At the r2SCAN+rVV10 level, an unsupported 8-cation-layer Hf0.5Zr0.5O2 (011) slab cleaved from the monoclinic P21/c phase (Hf/Zr alternating plane by plane, after adsorption of 3 HF per side per 38 Å² cell) (remark: not checked against measurements; sensitive to the arrangement of H) shows an average net cation charge from Bader analysis in cation layer 1, counted from the termination with the higher vacuum level of 2.72 e, an average net cation charge from Bader analysis in cation layer 2, counted from the termination with the higher vacuum level of 2.67 e, an average net cation charge from Bader analysis in cation layer 3, counted from the termination with the higher vacuum level of 2.66 e, an average net cation charge from Bader analysis in cation layer 4, counted from the termination with the higher vacuum level of 2.66 e, an average net cation charge from Bader analysis in cation layer 5, counted from the termination with the higher vacuum level of 2.66 e and an average net cation charge from Bader analysis in cation layer 6, counted from the termination with the higher vacuum level of 2.66 e.